According to hybrid DFT (HSE06), H_O in a-GaZnO (Ga:Zn = 1:5) (averaged over 4 sites with Ga1Zn3 surroundings) (remark: a learned potential made the glass; not checked against measurements) has a minimum single-hop migration barrier of H among metal sites, q = +1 of 1.46 eV.
At the HSE06 ΔSCF on r²SCAN+rVV10 geometries level, a surface O atom (bonded to H and Hf, and to Hf of the adsorbate; accepting an H bond from O; 2.1 Å below the adsorbate-free surface's top heavy atom) beside the adsorbed product of the step O-Hf(NMe2)3* + H2O → O-Hf(NMe2)2(OH)* + HNMe2 (earlier: Hf(NMe2)4 binds at O-H and loses NMe2 as HNMe2) on amorphous HfO2 with 6.7 OH per nm² (coverage 0.84 per nm²) (remark: its lab check passed, but had no case like this; one small patch, and a learned potential made the glass; the product may have lower forms) shows an O 1s BE (vs. E<sub>vac</sub> of the adsorbate-free surface, one-point calibration to experiment) of 536.21 eV and an O 1s relative binding energy (substrate line set to zero) of 1.86 eV.
At the DFT (PBEsol) level, a single Zr adatom at a square-microfacet (A-type) step on the Ru(0001) surface (remark: the same calculation in r2SCAN+rVV10 missed its lab check on barriers) shows a diffusion barrier for hops on the terrace above the step of 0.321 eV, a diffusion barrier for hopping along the lower step edge of 0.569 eV, a descent saddle-point energy for the hop mechanism, relative to the upper-edge adsorption site of 0.701 eV, an Ehrlich–Schwoebel barrier for hopping (step-descent saddle energy minus terrace saddle energy) of 0.848 eV, an E<sub>a</sub> for step descent by exchange (initial state at the upper step edge) of 0.431 eV and an Ehrlich–Schwoebel barrier for exchange (step-descent saddle energy minus terrace saddle energy) of 0.578 eV.
At the DFT (r2SCAN) level, antipolar orthorhombic (Pbca) Hf0.5Zr0.5O2 with S on 6.25% of the anion sites (0 GPa, Hf<sub>16</sub>Zr<sub>16</sub>O<sub>60</sub>S<sub>4</sub> quasirandom supercell, single configuration) (remark: not checked against measurements) shows a short lattice constant of the pseudocubic cell of 5.094 Å, a b<sub>pc</sub> (a<sub>pc</sub> ≤ b<sub>pc</sub> ≤ c<sub>pc</sub>) of 5.123 Å and a max(a<sub>pc</sub>, b<sub>pc</sub>, c<sub>pc</sub>) of 5.324 Å.
According to HSE06 on r²SCAN+rVV10 geometries, Er in place of Al at the 180° domain wall on (11-20) in wurtzite AlN (the armchair inversion boundary, charge 0, one defect per 107 Å² of wall) (remark: not checked against measurements) has a defect–domain-wall binding energy (positive = attractive) of 0.030 eV and a magnitude of the energy change of the defect from one domain to the other of 0.000 eV.
According to DFT (r2SCAN), a Zn atom (bonded to 4 O at 1.91 to 2.06 Å) (the higher in coupling of 2 such) in amorphous In-Zn-O with In:Zn = 2:1 (undefected host, quenched structure no. 5) (remark: such values missed their lab check; a learned potential made the glass) has a nuclear quadrupole coupling constant C_Q of ⁶⁷Zn of 40.3 MHz and a quadrupole asymmetry parameter η of 0.43.
According to rev-vdW-DF2, the band of the skeletal bend at CH bonded to two C and Hf (mixed with the bend of CH bonded to two C and Hf; skeletal bend at Hf bonded to 10 C, Cl and O; the higher in wavenumber of 2 such; 4 modes per cell) at the reacting site after the step O-H* + HfCp2Cl2 → O-Hf(C5H5)2Cl* + HCl on (101)-oriented alpha-cristobalite SiO<sub>2</sub> with 4.9 Q3 Si-OH surface sites per nm² (supercell cross-section 1.6 nm²) (remark: such values missed their lab check in r2SCAN+rVV10; the product may have lower forms) has a harmonic band position averaged over modes with intensities as weights of 834 cm-1.
According to r²SCAN+rVV10, an O atom (bonded to C; O-C 1.14 Å; one of 3 alike) of intact adsorbed Mo(CO)6 on clean (111) surface of platinum (0.94 nm⁻² coverage) (remark: at best metastable, as a reacted form is lower) has a height z (z = 0 at the top heavy atom of the adsorbate-free surface) of 4.5 Å.
At the PBEsol on HSE06 geometries level, a Mg-for-B substitution in cubic BN (charge +1, spin 1, about C3v symmetry, nucleus: N with 4 B at 1.55 to 1.57 Å, 2.37 Å from the atom with the most spin, mean of 3 alike) (remark: probably depends on the cell's size) shows a ¹⁴N isotropic hyperfine coupling constant of 0.91 MHz, an axial part b of the ¹⁴N hyperfine interaction (A∥ = a<sub>iso</sub> + 2b) of 1.07 MHz, a ¹⁴N quadrupole coupling constant e²qQ/h of 0.29 MHz and an integrated spin magnetization in the atom's Voronoi volume of 0.038 electrons.
According to RPBE//rev-vdW-DF2, the reaction SiH3CH3* → CH3* + SiH3* on Si-terminated tetragonal MoSi2(112) precovered with 3.6 (Cp) per nm² (1.65 nm² cell) (remark: the barrier may be too high, as the path starts above the reactants' lowest state; the layer rearranges into a higher form than its reference, and a lower one may exist; the search may have missed a lower arrangement of the layer) has an E<sub>a</sub>,app (from the gas-phase reactant) of 3.35 eV.
According to DFT (r2SCAN), an O atom (bonded to 3 In and 1 Ga; 3.09 Å from the defect) at an O vacancy holding one H (charge +1; as H on metal; the missing O was bonded to 1 In and 2 Zn; nearest metals Zn at 1.9 Å, In at 1.9 Å, Zn at 1.9 Å, Ga at 3.5 Å and Ga at 3.7 Å) in amorphous In-Ga-Zn oxide (In:Ga:Zn = 1:2:1) (remark: such values missed their lab check; a learned potential made the glass; includes a lasting rearrangement of the glass) has a ¹⁷O quadrupolar coupling constant C_Q of 2.41 MHz and a quadrupole asymmetry parameter η of 0.64.
At the DFT (r2SCAN) level, an In atom (with a share of the trapped electrons; neighbours O at 2.15, 2.15, 2.21, 2.26 and 2.29 Å; nearest metal Ga at 3.02 Å; 2.08 Å from the defect) at an O vacancy (charge 0; the missing O was bonded to 4 In; nearest metals In at 1.8 Å, In at 2.1 Å, In at 2.4 Å, In at 2.6 Å and In at 3.8 Å) in amorphous indium gallium zinc oxide with an atomic ratio of In:Ga:Zn = 3:1:1 (remark: not checked against measurements; a learned potential made the glass; with the core hole its sign may differ) shows an In 1s XPS binding energy shift (initial-state approximation) referenced to the mean of all In sites in the defect-free film of 0.48 eV and a change in the atom's initial-state In 1s binding energy on introducing the defect of 0.44 eV.
According to HSE06 (partly with r²SCAN force constants) + T-matrix and Boltzmann transport, a W-for-C substitution in 4H-SiC (4H polytype, hexagonal C site, charge state +2, W relaxed off-center, resembling a vacancy-interstitial pair, free-carrier scattering neglected, defect concentration 1×10²⁰ cm⁻³, directionally averaged) (remark: the same calculation in r2SCAN missed its lab check on dopants that give free carriers; the defect's scattering is probably a little low; from a small supercell, whose images affect the defect strongly) has a lattice thermal conductivity suppression (1 − κ<sub>L</sub>/κ<sub>L</sub>,0) at 300 K of 82 % and an extra thermal resistivity at T = 300 K of 9.3 m K/kW.
According to DD-r²SCAN, a Sn-for-Ga substitution complexed with a Mn-for-Ga substitution in wurtzite GaN (total magnetization (μB): 4 for q = +1, 5 for q = 0) (remark: from an extrapolated curve; such barriers missed their lab check, and real ones can be far lower) has a height of the crossing point above the initial-state minimum in the configuration coordinate diagram, hole capture at q = 0 of 0.25 eV.
According to DFT (r2SCAN), heavily cadmium-doped AlP (F-43m, 1.5×10²¹ dopant atoms/cm³ on 6.25% of the aluminum sites) (neutral dopants in a periodic supercell, undoped r2SCAN lattice parameters, without SOC) (remark: the same calculation in HSE06 missed its lab check) has an optical mass m<sub>opt</sub> of the pristine host in the rigid-band approximation (RBA) at equivalent hole doping of 0.666 mₑ and a bare plasma energy for the same number of holes in the rigid bands of the undoped host of 1.77 eV.
At the HISS level, Ga_As near the Al<sub>2</sub>O<sub>3</sub>/In<sub>0.5</sub>Ga<sub>0.5</sub>As(110) interface (3.1 Å into the In0.5Ga0.5As from interface 1, the upper (110) face of In0.5Ga0.5As against Al2O3, at a site bonded to 2 Ga + 2 In, Fermi level at the VBM of In0.5Ga0.5As, against α-Ga and grey As) (remark: one site in one model; a hybrid's energy for a metal is a doubtful reference; not checked against measurements) shows a formation energy of the +2 charge state of 1.88 eV, a formation energy of the +1 charge state of 2.16 eV, a formation energy of the 0 charge state of 2.14 eV, a formation energy of the -1 charge state of 3.04 eV and a formation energy of the -2 charge state of 3.94 eV.